At the DFT (r2SCAN) level, WNb₄Si₃ [I4/mcm, no. 140] shows an average Bader charge of Nb of 0.85 e, an average Bader charge of W of -0.03 e and an average Bader charge of Si of -1.12 e.

At the r2SCAN+rVV10 level, Hg₂NaCs₃Cl₈ [P3̄m1, no. 164] shows an average Bader charge of Cs of 0.88 e, an average Bader charge of Na of 0.88 e, an average Bader charge of Hg of 0.88 e and an average Bader charge of Cl of -0.66 e.

At the DFT (r2SCAN) level, LiBC2O4F2 [Cmcm] shows an average Bader charge of Li of 0.93 e, an average Bader charge of B of 2.47 e, an average Bader charge of C of 1.75 e, an average Bader charge of O of -1.30 e and an average Bader charge of F of -0.86 e.

According to DFT (r2SCAN), TiDyGe [P4/nmm, no. 129] has an average Bader charge of Dy of 1.39 e, an average Bader charge of Ti of 0.77 e and an average Bader charge of Ge of -2.16 e.

According to r2SCAN+U, Np₃MgTl₂O₁₂ [P1̄, no. 2] has an average Bader charge of Tl of 0.85 e, an average Bader charge of Mg of 1.78 e, an average Bader charge of Np of 2.95 e and an average Bader charge of O of -1.03 e.

At the r2SCAN+rVV10 level, Cs₄H₂ClF [Imma, no. 74] shows an average Bader charge of Cs of 0.82 e, an average Bader charge of H of -0.76 e, an average Bader charge of Cl of -0.84 e and an average Bader charge of F of -0.89 e.

According to DFT (r2SCAN), CdCu₂GeTe₂S₂ [Fmm2, no. 42] has an average Bader charge of Cu of 0.39 e, an average Bader charge of Cd of 0.76 e, an average Bader charge of Ge of 0.86 e, an average Bader charge of Te of -0.36 e and an average Bader charge of S of -0.84 e.

According to DFT (r2SCAN), La3Ir2Sn4 [C2/m] has an average Bader charge of La of 1.44 e, an average Bader charge of Ir of -1.29 e and an average Bader charge of Sn of -0.43 e.

At the r2SCAN+rVV10 level, PbAg₂Rb₃Cl₉ [P3̄m1, no. 164] shows an average Bader charge of Rb of 0.89 e, an average Bader charge of Ag of 0.78 e, an average Bader charge of Pb of 1.44 e and an average Bader charge of Cl of -0.63 e.

At the DFT (r2SCAN) level, Pt₂TmB [P6₂22, no. 180] shows an average Bader charge of Tm of 1.81 e, an average Bader charge of Pt of -1.07 e and an average Bader charge of B of 0.33 e.

According to DFT (r2SCAN), Ir₄FeLa₂P₃ [P4̄m2, no. 115] has an average Bader charge of La of 1.59 e, an average Bader charge of Fe of 0.54 e, an average Bader charge of Ir of -0.72 e and an average Bader charge of P of -0.29 e.

According to r2SCAN+U+rVV10, C₂H₂₀CuLi₂N₆O₂₂P₆ [P1̄, no. 2] has an average Bader charge of Li of 0.91 e, an average Bader charge of Cu of 1.37 e, an average Bader charge of C of 1.85 e, an average Bader charge of P of 3.87 e, an average Bader charge of O of -1.50 e and an average Bader charge of N of -1.33 e.

According to DFT (r2SCAN), CuYSe₂ [P2₁/c, no. 14] has an average Bader charge of Y of 1.95 e, an average Bader charge of Cu of 0.33 e and an average Bader charge of Se of -1.14 e.

At the DFT (r2SCAN) level, P-phase sodium metaniobate [Pbcm, no. 57] shows an average Bader charge of Na of 0.89 e, an average Bader charge of Nb of 2.88 e and an average Bader charge of O of -1.26 e.

At the r2SCAN+U level, Pu₃MnTl₄O₁₂ [Im3̄m, no. 229] shows an average Bader charge of Tl of 0.78 e, an average Bader charge of Mn of 1.63 e, an average Bader charge of Pu of 2.68 e and an average Bader charge of O of -1.06 e.

According to DFT (r2SCAN), Sr2OsO5 [Pnma] has an average Bader charge of Sr of 1.64 e, an average Bader charge of Os of 2.52 e and an average Bader charge of O of -1.16 e.

At the DFT (r2SCAN) level, InPt₇Pr₁₂ [I4/mcm, no. 140] shows an average Bader charge of Pr of 1.31 e, an average Bader charge of Pt of -2.02 e and an average Bader charge of In of -1.56 e.

According to DFT (r2SCAN), CoTa₂As [Amm2, no. 38] has an average Bader charge of Ta of 0.98 e, an average Bader charge of Co of -0.72 e and an average Bader charge of As of -1.23 e.

At the DFT (r2SCAN) level, tetragonal pentamolybdenum trisilicide [I4/mcm, no. 140] shows an average Bader charge of Mo of 0.33 e and an average Bader charge of Si of -0.55 e.

According to DFT (r2SCAN), Ta₂SrLi₂O₇ [Cmcm, no. 63] has an average Bader charge of Li of 0.91 e, an average Bader charge of Sr of 1.63 e, an average Bader charge of Ta of 3.02 e and an average Bader charge of O of -1.36 e.

According to DFT (r2SCAN), Co₁₀NbB₃ [Fm3̄m, no. 225] has an average Bader charge of Nb of 1.31 e, an average Bader charge of Co of 0.01 e and an average Bader charge of B of -0.48 e.

According to DFT (r2SCAN), Ga₂Zn₅Mg [Immm, no. 71] has an average Bader charge of Mg of 1.54 e, an average Bader charge of Zn of -0.06 e and an average Bader charge of Ga of -0.61 e.

According to DFT (r2SCAN), GaPu [Immm, no. 71] has an average Bader charge of Pu of 0.86 e and an average Bader charge of Ga of -0.86 e.

At the r2SCAN+rVV10 level, BiMg₃Sb [P2₁/m, no. 11] shows an average Bader charge of Mg of 1.53 e, an average Bader charge of Bi of -2.16 e and an average Bader charge of Sb of -2.43 e.